Calculated properties

r2SCAN+U shifted to the HSE06 gap run on Sr2WMoO6 (P21/c, monoclinic) finished: n (λ = 589 nm, E at 4° to a) = 2.50, refractive index at 589 nm for light polarized along b = 2.52, index of refraction at 589 nm almost perpendicular to the ab-plane = 3.14
r2SCAN+rVV10 shifted to the HSE06 gap run on C12H6Br4O4S (C2/c, monoclinic) finished: n (λ = 589 nm, E at 31° to c) = 1.84, refractive index at 589 nm for light polarized along b = 1.87, n (λ = 589 nm, E at 28° to a) = 2.09
r2SCAN shifted to the HSE06 gap run on Ca2BiScO6 (P21/c, monoclinic) finished: n (λ = 589 nm, E at 24° to c) = 2.08, n (λ = 589 nm, E at 10° to a) = 2.09, refractive index at 589 nm for light polarized along b = 2.10
r2SCAN shifted to the HSE06 gap run on Li4FeH6 (R-3c, rhombohedral) finished: n(E ⊥ c) at 589 nm = 1.93, refractive index n in the crystallographic c direction at λ = 589 nm = 1.95
r2SCAN+rVV10 shifted to the HSE06 gap run on K2CdPuS4 (P2/m, monoclinic) finished: real part of the refractive index for E ∥ a at 589 nm = 2.12, refractive index at 589 nm for light polarized along b = 2.31, refractive index along c* at a wavelength of 589 nm = 2.27
r2SCAN+U shifted to the HSE06 gap run on Sr2CoGaO5 (Cmc21, orthorhombic) finished: real part of the refractive index for E ∥ a at 589 nm = 2.06, refractive index at 589 nm for light polarized along b = 2.07, refractive index n in the crystallographic c direction at λ = 589 nm = 1.96
r2SCAN+rVV10 shifted to the HSE06 gap run on PbPdBr6 (C2/c) finished: n (λ = 589 nm, E at 12° to a) = 3.90, n (λ = 589 nm, E at 14° to c) = 3.71, refractive index at 589 nm for light polarized along b = 4.30
r2SCAN+rVV10 shifted to the HSE06 gap run on Rb4OsN3 (P-1, triclinic) finished: n (λ = 589 nm, E at 47° to c) = 1.64, refractive index at 589 nm in a direction 17° from the b axis = 2.04, n (λ = 589 nm, E at 43° to c) = 2.08
r2SCAN+rVV10 shifted to the HSE06 gap run on C14H26N4 (P-1, triclinic) finished: n (λ = 589 nm, E at 46° to a) = 1.60, refractive index at 589 nm in a direction 34° from the b axis = 1.66, n (λ = 589 nm, E at 44° to c) = 2.19
r2SCAN shifted to the HSE06 gap run on CsGd(CO3)2 (P-1, triclinic) finished: refractive index at 589 nm in a direction 28° from the b axis = 1.65, n (λ = 589 nm, E at 49° to a) = 1.66, n (λ = 589 nm, E at 24° to c) = 1.71
r2SCAN+rVV10 shifted to the HSE06 gap run on C6H7BrClN (P-1) finished: n (λ = 589 nm, E at 38° to a) = 1.61, refractive index at 589 nm in a direction 20° from the b axis = 1.89, n (λ = 589 nm, E at 15° to c) = 1.98
r2SCAN+rVV10 shifted to the HSE06 gap run on C5H10N2O6 (P21, monoclinic) finished: n (λ = 589 nm, E at 18° to a) = 1.50, refractive index at 589 nm for light polarized along b = 1.59, n (λ = 589 nm, E at 22° to c) = 1.68
r2SCAN+U shifted to the HSE06 gap run on ZnMnCr2F8 (C2/m, monoclinic) finished: refractive index at 589 nm for light polarized along b = 1.53, n (λ = 589 nm, E at 29° to a) = 1.55, n (λ = 589 nm, E at 24° to c) = 1.58
r2SCAN shifted to the HSE06 gap run on RbAcGeO4 (P21/m, monoclinic) finished: refractive index at 589 nm for light polarized along b = 1.71, index of refraction at 589 nm almost perpendicular to the ab-plane = 1.71, n (λ = 589 nm, E at 4° to a) = 1.76
r2SCAN shifted to the HSE06 gap run on LiCaSb (Pnma, orthorhombic) finished: real part of the refractive index for E ∥ a at 589 nm = 3.67, refractive index at 589 nm for light polarized along b = 3.72, refractive index n in the crystallographic c direction at λ = 589 nm = 3.65
r2SCAN+rVV10 shifted to the HSE06 gap run on C10H13N3O3 (P21, monoclinic) finished: n (λ = 589 nm, E at 42° to a) = 1.75, refractive index at 589 nm for light polarized along b = 1.95, n (λ = 589 nm, E at 36° to c) = 2.88
r2SCAN+rVV10 shifted to the HSE06 gap run on Rb3Ba2US6 (C2/m) finished: refractive index along c* at a wavelength of 589 nm = 2.07, refractive index at 589 nm for light polarized along b = 2.14, real part of the refractive index for E ∥ a at 589 nm = 2.15
r2SCAN shifted to the HSE06 gap run on Cs3Mo2O8H (C2/m, monoclinic) finished: index of refraction at 589 nm almost perpendicular to the ab-plane = 1.73, refractive index at 589 nm for light polarized along b = 1.81, n (λ = 589 nm, E at 7° to a) = 1.83
r2SCAN+rVV10 shifted to the HSE06 gap run on RbLiSnAs2 (C2/m, monoclinic) finished: n (λ = 589 nm, E at 15° to c) = 2.91, refractive index at 589 nm for light polarized along b = 2.97, n (λ = 589 nm, E at 25° to a) = 3.19
r2SCAN+rVV10 shifted to the HSE06 gap run on C20H22N4O6S2 (P-1) finished: refractive index at 589 nm in a direction 36° from the b axis = 1.53, index of refraction at 589 nm almost perpendicular to the ab-plane = 1.84, n (λ = 589 nm, E at 30° to a) = 2.01
r2SCAN shifted to the HSE06 gap+SOC run on CaBiO(CO3)F (Pcca, orthorhombic) finished: real part of the refractive index for E ∥ a at 589 nm = 2.03, refractive index at 589 nm for light polarized along b = 1.97, refractive index n in the crystallographic c direction at λ = 589 nm = 2.02
r2SCAN+rVV10 shifted to the HSE06 gap run on RbNaTl2I4 (P2/m, monoclinic) finished: refractive index at 589 nm for light polarized along b = 2.13, n (λ = 589 nm, E at 11° to a) = 2.14, n (λ = 589 nm, E at 30° to c) = 2.15
r2SCAN+rVV10 shifted to the HSE06 gap run on CsRa2I5 (Immm) finished: real part of the refractive index for E ∥ a at 589 nm = 1.90, refractive index at 589 nm for light polarized along b = 1.93, refractive index n in the crystallographic c direction at λ = 589 nm = 1.94
r2SCAN+rVV10 shifted to the HSE06 gap run on Sr2CeThAs4 (P2/m, monoclinic) finished: real part of the refractive index for E ∥ a at 589 nm = 3.18, refractive index at 589 nm for light polarized along b = 3.26, refractive index along c* at a wavelength of 589 nm = 3.17